DFT results

Q: What does HSE06 hybrid DFT give for Ga on Ge's site next to Ga on Ge's site in rutile GeO2 (P42/mnm) (charge 0, spin 1, about Cs symmetry, nucleus: O with 2 Ge at 1.96 to 2.02 Å and 1 Ga at 2.08 Å, 3.0 Å from the atom with the most spin)?
A: The isotropic hyperfine parameter a for ¹⁷O is -27.3 MHz, the ¹⁷O anisotropic hfi parameter (A∥ − a)/2 is -63.1 MHz, the ¹⁷O nuclear quadrupole coupling e²Qq/h is -11.7 MHz, the η is 0.35, the Voronoi spin population of the atom is 0.830 electrons and the s-orbital spin population in the atom's PAW sphere is 0.013 electrons.